{"compound": "bare Mo(110) surface relative to amorphous SiO₂ with 4.1 OH nm⁻²", "system": "initial uptake of (tert-butylimido)tris(dimethylamido)tantalum with no inhibitor, under 10 Pa of precursor", "method": "transition-state theory on r2SCAN+rVV10 (no better than guessing on published processes)", "remark": "this method missed its lab check on sticking probabilities; first steps on ideal surfaces, not a film's selectivity; one patch of a glass that a learned potential made; the slab has a lower form; this approach missed its lab check on selectivity; uptake on Mo(110) may be too high", "log10[uptake rate on Mo(110) / uptake rate on SiO₂] at 150 °C": 0.0, "log10[uptake rate on Mo(110) / uptake rate on SiO₂] at 250 °C": 0.0, "log10[uptake rate on Mo(110) / uptake rate on SiO₂] at 350 °C": 0.1}